Computed values

Compound	Symmetry	Theory	Remark	Enthalpy of formation [eV per atom]
ZrPd2RuSi4	#6	DFT (PBEsol)	-	-0.6
FeCo4Al5	#123	DFT (PBEsol)	-	-0.6
Zr3Pt4Sb4	#121	PET-OMat-S (machine-learned potential)	-	-0.9
V3SeS	#63	DFT-LDA	doubtful: it includes the strain energy of another functional's geometry	-0.7
Ag2CuSnSe4	I-4	r2SCAN meta-GGA	-	-0.3
Ta2WMoCo8	#156	BEEF-vdW	doubtful	-0.1
Ti3PtB4	#47	r2SCAN meta-GGA	-	-1.1
BaSrCu2Se2F2	#99	DFT (PBEsol)	-	-2.1